Relaxed structures from a DFT study of the gas-phase oxidative addition Rh(Me-amd)(CO)2 + H2O → RhH(Me-amd)(OH)(CO)2; Me-amd: N,N'-dimethylacetamidinate

They can include metastable forms and fragments. Learned potentials proposed many of the starting structures.

A free molecule (6 C, 11 H, 2 N, 3 O and 1 Rh atoms, singlet), relaxed in ωB97X-D3(BJ):
23
pbc="F F F"
Rh 0.944 0.167 1.222
C 0.808 -1.942 -1.337
H 0.174 -2.653 -0.776
H 1.848 -2.296 -1.284
H 0.504 -1.969 -2.397
N 0.726 -0.615 -0.774
C -0.31 0.179 -0.939
C -1.444 -0.051 -1.894
H -1.872 0.899 -2.239
H -1.124 -0.636 -2.765
H -2.23 -0.614 -1.365
N -0.274 1.195 -0.066
C -1.446 1.961 0.29
H -1.955 2.362 -0.603
H -2.17 1.358 0.866
H -1.139 2.817 0.909
C 1.938 -1.055 2.313
O 2.459 -1.804 2.985
C 2.359 1.363 0.782
O 3.165 2.112 0.505
H 0.7 0.989 2.528
O -0.652 -0.988 1.586
H -1.012 -0.777 2.453
